DFT results

Task: estimate the RPBE result for a single Cu adatom on Ru(0001) with 0.25 ML Cr substituted into the top layer (remark: not checked against measurements; the added element's arrangement is assumed).
Answer: hopping diffusion barrier E_hop along the lowest-barrier direction 0.173 eV

Task: estimate the PBEsol result for a single Mo adatom on Cu(100) (remark: the same calculation in r2SCAN+rVV10 missed its lab check on barriers).
Answer: hopping diffusion barrier E_hop along the lowest-barrier direction 0.580 eV and activation energy for adatom exchange with a surface atom 0.758 eV